Simulation summary

According to r²SCAN+rVV10, orthorhombic Br8FPa2 (No. 71) has a mean Bader charge (Pa) of 2.48 e, a mean Bader charge (Br) of -0.53 e and a mean Bader charge (F) of -0.75 e.